First-principles data

[DFT-r2SCAN] Ti4GaC2 in P63/mmc: density = 5.04 g/cm³, energy above competing phases = 43 meV/atom, cohesive energy = 6.06 eV/atom, states at Fermi level = 0.36 per eV per atom
[DFT-r2SCAN] InO4V in Cmcm: density = 4.69 g/cm³, energy above competing phases = -44 meV/atom, cohesive energy = 5.33 eV/atom [expt.: InO4V (phase not stated): density = 4.61 g/cm³ (crystalline phase)]
[r2SCAN+rVV10] Zn4SeS3 in P-43m: density = 4.51 g/cm³, energy above competing phases = 8 meV/atom, cohesive energy = 3.26 eV/atom
[r2SCAN+rVV10] Ga2C4As2N2H16Se7 in C2/c: density = 3.29 g/cm³, energy above competing phases = 19 meV/atom, cohesive energy = 3.60 eV/atom
[DFT-r2SCAN] MgCdZn2O4 in I-42m: density = 5.38 g/cm³, energy above competing phases = 71 meV/atom, cohesive energy = 3.93 eV/atom
[r2SCAN+rVV10] HgSnSr in P6_3mc: density = 7.90 g/cm³, energy above competing phases = -39 meV/atom, cohesive energy = 2.72 eV/atom, states at Fermi level = 0.08 per eV per atom
[DFT-r2SCAN] AlSiTe in R-3m: density = 3.61 g/cm³, energy above competing phases = 1 meV/atom, cohesive energy = 3.82 eV/atom
[DFT-r2SCAN] NiRhSc4 in I422: density = 4.85 g/cm³, energy above competing phases = 42 meV/atom, cohesive energy = 4.86 eV/atom, states at Fermi level = 1.11 per eV per atom
[DFT-r2SCAN] Al2MnSi in P6_3/mmc: density = 4.17 g/cm³, energy above competing phases = 58 meV/atom, cohesive energy = 3.96 eV/atom, states at Fermi level = 0.30 per eV per atom
[DFT-r2SCAN] Nb3Rh in Pm-3n: density = 9.29 g/cm³, energy above competing phases = -29 meV/atom, states at Fermi level = 0.55 per eV per atom
[DFT-r2SCAN] SrBiVO5 in P-1: density = 5.59 g/cm³, energy above competing phases = -22 meV/atom, cohesive energy = 5.39 eV/atom
[DFT-r2SCAN] D1a Ni4W: density = 12.24 g/cm³, energy above competing phases = -7 meV/atom, cohesive energy = 5.38 eV/atom, states at Fermi level = 0.87 per eV per atom
[r2SCAN+rVV10] Mg2ZrSn in P4/mmm: density = 5.10 g/cm³, energy above competing phases = 24 meV/atom, cohesive energy = 3.60 eV/atom, states at Fermi level = 0.37 per eV per atom
[r2SCAN+rVV10] LaSbTe in P4/nmm: density = 6.92 g/cm³, energy above competing phases = -91 meV/atom, cohesive energy = 4.67 eV/atom, states at Fermi level = 0.23 per eV per atom
[DFT-r2SCAN] AuNiSn2 in P-3m1: density = 10.48 g/cm³, energy above competing phases = -23 meV/atom, cohesive energy = 3.85 eV/atom, states at Fermi level = 0.47 per eV per atom
[optB86b-vdW] La3N6Ta2 in I4/mmm: density = 8.64 g/cm³, energy above competing phases = -131 meV/atom, states at Fermi level = 0.20 per eV per atom
[DFT-r2SCAN] Sc4Mg3Fe in Im-3m: density = 2.95 g/cm³, energy above competing phases = 117 meV/atom, cohesive energy = 3.18 eV/atom, states at Fermi level = 1.11 per eV per atom
[DFT-r2SCAN] AsSe5Tb5 in C2/m: density = 7.29 g/cm³, energy above competing phases = -10 meV/atom, states at Fermi level = 0.27 per eV per atom
[DFT-r2SCAN] CdSc2Se4 in Fd-3m: density = 4.80 g/cm³, energy above competing phases = -4 meV/atom, cohesive energy = 4.38 eV/atom
[r2SCAN+rVV10] Zn3SbI3 in Pm: density = 5.00 g/cm³, energy above competing phases = 13 meV/atom, cohesive energy = 2.18 eV/atom
[r2SCAN+U] Cs2O13V5 in I4mm: density = 3.38 g/cm³, energy above competing phases = -2 meV/atom [expt.: density = 3.39 g/cm³ (tetragonal)]
[DFT-r2SCAN] Pb2UO2(PO4)2 in P-1: density = 6.23 g/cm³, energy above competing phases = -41 meV/atom, cohesive energy = 5.57 eV/atom [expt.: density = 6.23 g/cm³ (parsonsite)]
[DFT-r2SCAN] Mg6SeS5 in C2/m: density = 2.95 g/cm³, energy above competing phases = 9 meV/atom, cohesive energy = 3.93 eV/atom
[r2SCAN+rVV10] CaS2Se2Y2 in P2/m: density = 3.91 g/cm³, energy above competing phases = 38 meV/atom, cohesive energy = 5.52 eV/atom
[DFT-r2SCAN] Nb2O8Sr3 in R-3m: density = 4.70 g/cm³, energy above competing phases = 62 meV/atom, cohesive energy = 6.29 eV/atom
[DFT-HSE06] PrS3Tl3 in R-3: density = 6.17 g/cm³, energy above competing phases = 36 meV/atom
[DFT-r2SCAN] Sc2SiO5 in C2/c: density = 3.41 g/cm³, energy above competing phases = -1 meV/atom, cohesive energy = 6.94 eV/atom [expt.: Sc2SiO5 (monoclinic C2/c): density = 3.52 g/cm³ (single crystal)]
[DFT-r2SCAN] U2PtC2 in I4/mmm: density = 14.55 g/cm³, energy above competing phases = 0 meV/atom, cohesive energy = 6.86 eV/atom, states at Fermi level = 0.63 per eV per atom
[DFT-r2SCAN] Sc4Pd2In5 in Pbam: density = 6.93 g/cm³, energy above competing phases = 16 meV/atom, cohesive energy = 3.98 eV/atom, states at Fermi level = 0.59 per eV per atom
[DFT-r2SCAN] O4TaTl3 in Imm2: density = 8.27 g/cm³, energy above competing phases = 43 meV/atom
[DFT-r2SCAN] AlMg3Rh4 in Im-3m: density = 7.46 g/cm³, energy above competing phases = 6 meV/atom, cohesive energy = 4.49 eV/atom, states at Fermi level = 0.37 per eV per atom
[DFT-r2SCAN] Os3Ta2Y in P4/mmm: density = 16.18 g/cm³, energy above competing phases = -12 meV/atom, cohesive energy = 7.77 eV/atom, states at Fermi level = 0.27 per eV per atom